CoIrTa (P63/mmc)
functional: HSE
average DOS within approximately ±0.4 eV of the Fermi level: 0.501 states/eV per atom
shear modulus (VRH average): 151.0 GPa
E_VRH: 390.2 GPa
c11: 546.4 GPa
c12: 253.8 GPa
c13: 159.1 GPa

Ti3Zr2HfN6 (P2/m), neutral vacancy on the Ti sublattice (site 2 of 2), 24-atom cell
functional: r²SCAN
average DOS within approximately ±0.4 eV of the Fermi level: 0.338 states/eV per atom

Ni5Pd2Co (R3m), Li substitutional on Ni (site 3 of 5), 20% Li
functional: GGA-PBEsol
average DOS within approximately ±0.4 eV of the Fermi level: 1.322 states/eV per atom
spin polarization near EF: -59.67 %
M_tot per cell: 4.593 Bohr magnetons
largest single-site spin moment (m_max): 1.774 Bohr magnetons

Al4Ni2PtCo (I4/mmm), neutral Co on the Pt site, 32-atom cell
functional: LDA
average DOS within approximately ±0.4 eV of the Fermi level: 0.581 states/eV per atom
spin polarization near EF: -1.95 %
M_tot per cell: 0.934 Bohr magnetons
largest single-site spin moment (m_max): 0.176 Bohr magnetons

Sn2Ge7C3 (Cm)
functional: HSE
average DOS within approximately ±0.4 eV of the Fermi level: 0.030 states/eV per atom

Nb6CP2 (C2/m), Ti substitutional on Nb (14-fold site), 1 in 18
functional: GGA-PBEsol
average DOS within approximately ±0.4 eV of the Fermi level: 0.455 states/eV per atom

Ga2PtRhTi2 (P-6m2), neutral vacancy on the Ti sublattice, 36-atom cell
functional: GGA-PBEsol
average DOS within approximately ±0.4 eV of the Fermi level: 0.654 states/eV per atom

Mo6Nb5Ta (C2/m), Ti substitutional on Nb (site 3 of 3), 1 in 10
functional: vdW-DF-C09
average DOS within approximately ±0.4 eV of the Fermi level: 0.791 states/eV per atom